Calculated properties

r2SCAN+rVV10 predicts that Be-Ti co-doped wurtzite AlN with 4.17% Be and 4.17% Ti on the cation sites (relaxed lattice parameters and positions (zero stress), one Al₄₄Be₂Ti₂N₄₈ SQS, no configurational averaging) (remark: this method missed its lab check) has an ion-clamped dielectric constant perpendicular to c of 4.38 and an electronic contribution-only relative permittivity ε∞,33, 3 ∥ c of 4.62.
r2SCAN gives Sc-doped wurtzite Zn₀.₆₇Mg₀.₃₃O with Sc on 12.5% of cation sites and charge-compensating vacancies on 6.25% of cation sites (relaxed lattice parameters and positions (zero stress), one Zn₂₃Mg₁₆Sc₆O₄₈ SQS, no configurational averaging) (remark: the same calculation in r2SCAN+rVV10 missed its lab check) an ion-clamped dielectric constant perpendicular to c of 3.49 and an electronic contribution-only relative permittivity ε∞,33, 3 ∥ c of 3.55.